Simulation summary

Calculations on a neutral Co-on-Nb antisite (next to 1 Co and 7 Mo) in Nb6Mo5Co in C2/m (24-atom cell, from the pure elements) with PET-OMat-S (machine-learned potential) yield an E_form of 1.4 eV.
With DFT-r2SCAN, we obtain for a neutral Al-on-Ca antisite in CaPt4Al6 in P-6m2 (66-atom cell, from the pure elements) an E_form of 3.0 eV.
With PET-OMat-S (machine-learned potential), we obtain for neutral antisite Mn on the Te sublattice (6-fold site) in BaCaMnTe3 (barium calcium manganese telluride) in Cmcm (36-atom cell, from the pure elements) (remark: not the ground state) an E_form of 5.4 eV.
With DFT-r2SCAN, we obtain for a neutral Cu vacancy (site 2 of 3) in LaNi6Cu6 in C2/m (26-atom cell, from the pure elements) an E_form of 1.2 eV.
With optB88-vdW, we obtain for a neutral vacant Pt site (5-fold site) in Ca2ZrPt3Ge4 (calcium zirconium platinum germanide) in P-4m2 (30-atom cell, from the pure elements) (remark: doubtful: it includes the strain energy of another functional's geometry) an E_form of 1.3 eV.
Calculations on a neutral vacant Co site (site 1 of 6) in intermetallic Ta2NbMoCo12 in C2 (32-atom cell, from the pure elements) with DFT-r2SCAN yield an E_form of 1.8 eV.
Calculations on a neutral vacant Ni site in intermetallic TaRuNi4 in F-43m (24-atom cell, from the pure elements) with DFT-r2SCAN yield an E_form of 1.6 eV.
With DFT-PBEsol, we obtain for a neutral vacant W site (site 1 of 3) in intermetallic TaNbW6 in P4/mmm (32-atom cell, from the pure elements) an E_form of 5.5 eV.